First-principles data

an O vacancy with added 2 H near the interface of monoclinic HfO2(001) on amorphous SiO2, 2.5 Å into the monoclinic HfO2 from interface 1 | TASK (remark: one site in one model; the same calculation in HSE06 missed its lab check) | trap level E_t(+2/0) above E_V of monoclinic HfO2: 3.16 eV | trap level E_t(0/-2) above E_V of monoclinic HfO2: 4.94 eV